We ran GGA-PBEsol on Gd2AsN (space group P4/mmm, no. 123) and found that its mass density is 8.375 g cm⁻³, its average nearest-neighbor distance ⟨dNN⟩ is 2.707 Å, its a-axis lattice constant is 3.829 Å, its unit-cell edge length c is 5.456 Å and its average distance from the Gd site to its 6 nearest neighbors is 2.714 Å.